First-principles data

Q: What does r2SCAN+rVV10 give for ReBrCl3 (C2/m)?
A: The CBM effective mass is 3.30 m0.

Q: What does DFT-r2SCAN give for the 121Sb Mössbauer spectrum of Ti2Ni2GaSb (I-42d)?
A: The δ(Sb) relative to InSb is 2.81 mm/s, the Sb Mössbauer quadrupole coupling constant e²qQ is -1.20 mm/s, the Sb-site Vzz is 2.74 ×10²¹ V/m² and the asymmetry parameter η of the Sb EFG tensor is 0.00.